Crystal  Symmetry  Functional  Formation energy per atom [eV/atom]  measured
KMo2SbO8  P-1  r²SCAN  -2.03  -
C16H8F3NS3  P-1  r²SCAN+rVV10  -0.17  -
Sr2ErPaS6  P21/c  r²SCAN+rVV10  -2.26  -
perovskite SrUO3  -  r²SCAN+U  -3.45  formation enthalpy -1672.6 kJ/mol (298.15 K)
Pb2Ac2O7  Fd-3m  r²SCAN  -2.31  -
Ca5YMg6  Immm  r²SCAN  -0.08  -
Ti2Ni4Zn3  C2/m  r²SCAN  -0.35  -
YSbS  P4/nmm  r²SCAN  -1.60  -